Simulation summary

1. Zn2VO4 [Imma]: PBE shear modulus 53 GPa, elastic modulus 143 GPa
2. CeIr2B2C [I4/mmm]: r²SCAN total magnetic moment per atom 0.00 μB per atom
3. La2Co3Si3 [P4/nmm]: r²SCAN average volume per atom 17.8 Å^3/atom
4. SmPd6In [P4/mmm]: r²SCAN (remark: 4f moments left out) total magnetic moment per atom 0.00 μB per atom